Calculated properties

| crystal | symmetry | theory | result | expt. |
|---|---|---|---|---|
| Na3Li3Al2F12 | Ia-3d | r²SCAN | mass density 2.83 g cm⁻³; energy above the convex hull of competing phases -8 meV per atom; energy of cohesion 4.74 eV per atom | density = 2.77 g/cm³ (cryolithionite, 298 K, specific gravity) |
| RbNa2O(OH) | I4mm | r²SCAN | ΔH_f -1.34 eV per atom | - |